{"formula": "AgNpBr6", "sg": "C2/m", "xc": "r2SCAN+rVV10", "electron mass within layers [m_e]": 6.7, "electron density of states mass [m_e]": 7.3, "effective density of conduction states at 300 K [per cm³]": 5e+20, "distance to the next conduction band of its spin [eV]": 0.91, "distance to the conduction bottom of the other spin [eV]": 1.70, "hole mass [m_e]": 1.7}
{"formula": "NaBC6H3F5", "sg": "P21", "xc": "r2SCAN+rVV10", "electron mass within layers [m_e]": 0.68, "electron density of states mass [m_e]": 0.71, "effective density of conduction states at 300 K [per cm³]": 1.5e+19, "distance to the next conduction band [eV]": 0.49, "hole mass [m_e]": 4.5, "hole mass within layers [m_e]": 3.3}
{"formula": "KSbI4", "sg": "C2/m", "xc": "r2SCAN+rVV10", "electron mass within layers [m_e]": 0.48, "electron density of states mass [m_e]": 3.2, "effective density of conduction states at 300 K [per cm³]": 1.4e+20, "distance to the next conduction band [eV]": 0.37, "hole mass [m_e]": 0.78, "hole mass within layers [m_e]": 0.86}
{"formula": "IrF4", "sg": "P21/c", "xc": "r2SCAN+rVV10", "electron mass within layers [m_e]": 13, "electron density of states mass [m_e]": 27, "effective density of conduction states at 300 K [per cm³]": 3.6e+21, "distance to the next conduction band of its spin [eV]": 0.00, "hole mass [m_e]": 13, "hole mass within layers [m_e]": 8.9}
{"formula": "SrCd5Cl12", "sg": "C2/m", "xc": "r2SCAN+rVV10", "electron mass within layers [m_e]": 0.39, "electron density of states mass [m_e]": 0.42, "effective density of conduction states at 300 K [per cm³]": 6.8e+18, "distance to the next conduction band [eV]": 0.94, "hole mass [m_e]": 7.1, "hole mass within layers [m_e]": 9.3}
{"formula": "VSe2Br2", "sg": "P-1", "xc": "r2SCAN+rVV10", "electron mass within layers [m_e]": 5.2, "electron density of states mass [m_e]": 8.2, "effective density of conduction states at 300 K [per cm³]": 5.9e+20, "distance to the next conduction band of its spin [eV]": 0.04, "hole mass [m_e]": 1.8, "hole mass within layers [m_e]": 1.6}
{"formula": "PdPtS4", "sg": "C2/m", "xc": "r2SCAN+rVV10", "electron mass within layers [m_e]": 0.48, "electron density of states mass [m_e]": 1.1, "effective density of conduction states at 300 K [per cm³]": 2.9e+19, "distance to the next conduction band [eV]": 0.56, "hole mass [m_e]": 1.5, "hole mass within layers [m_e]": 1.4}
{"formula": "IrSbBr6", "sg": "C2", "xc": "r2SCAN+rVV10", "electron mass within layers [m_e]": 2.5, "electron density of states mass [m_e]": 2.2, "effective density of conduction states at 300 K [per cm³]": 8.2e+19, "distance to the next conduction band [eV]": 0.25, "hole mass [m_e]": 1.8, "hole mass within layers [m_e]": 1.9}
{"formula": "NaNbCl6", "sg": "P21/c", "xc": "r2SCAN+rVV10", "electron mass within layers [m_e]": 6.0, "electron density of states mass [m_e]": 8.9, "effective density of conduction states at 300 K [per cm³]": 6.7e+20, "distance to the next conduction band [eV]": 0.00, "hole mass [m_e]": 5.1, "hole mass within layers [m_e]": 5.5}
{"formula": "CoO2", "sg": "C2/m", "xc": "r2SCAN+U+rVV10", "electron mass within layers [m_e]": 2.8, "electron density of states mass [m_e]": 8.4, "effective density of conduction states at 300 K [per cm³]": 6.1e+20, "distance to the next conduction band of its spin [eV]": 0.87, "hole mass [m_e]": 2.0, "hole mass within layers [m_e]": 2.3}
{"formula": "GeB2O5", "sg": "P1", "xc": "r2SCAN+rVV10", "electron mass within layers [m_e]": 0.57, "electron density of states mass [m_e]": 0.60, "effective density of conduction states at 300 K [per cm³]": 1.2e+19, "distance to the next conduction band [eV]": 2.57, "hole mass [m_e]": 4.6, "hole mass within layers [m_e]": 3.3}
{"formula": "NH4Sn(SO4)F", "sg": "P21/c", "xc": "r2SCAN+rVV10", "electron mass within layers [m_e]": 0.82, "electron density of states mass [m_e]": 1.4, "effective density of conduction states at 300 K [per cm³]": 4.3e+19, "distance to the next conduction band [eV]": 0.00, "hole mass [m_e]": 7.0, "hole mass within layers [m_e]": 5.1}
{"formula": "C14H16FeN2O6", "sg": "P21/c", "xc": "r2SCAN+rVV10", "electron mass within layers [m_e]": 13, "electron density of states mass [m_e]": 4.7, "effective density of conduction states at 300 K [per cm³]": 2.6e+20, "distance to the next conduction band of its spin [eV]": 0.00, "distance to the conduction bottom of the other spin [eV]": 0.17, "hole mass [m_e]": 8.3}
{"formula": "Pb2PuO5", "sg": "C2/m", "xc": "r2SCAN", "electron mass within layers [m_e]": 5.0, "electron density of states mass [m_e]": 6.8, "effective density of conduction states at 300 K [per cm³]": 4.4e+20, "distance to the next conduction band of its spin [eV]": 0.12, "hole mass within layers [m_e]": 40, "hole density of states mass [m_e]": 23}
{"formula": "Bi2MgF12", "sg": "P-1", "xc": "r2SCAN+rVV10", "electron mass within layers [m_e]": 0.99, "electron density of states mass [m_e]": 0.95, "effective density of conduction states at 300 K [per cm³]": 2.3e+19, "distance to the next conduction band [eV]": 0.62, "hole mass [m_e]": 13, "hole mass within layers [m_e]": 9.4}
{"formula": "ZrSeS2", "sg": "P21/m", "xc": "r2SCAN+rVV10", "electron mass within layers [m_e]": 0.58, "electron density of states mass [m_e]": 1.2, "effective density of conduction states at 300 K [per cm³]": 3.2e+19, "distance to the next conduction band [eV]": 0.40, "hole mass [m_e]": 0.51, "hole mass within layers [m_e]": 0.35}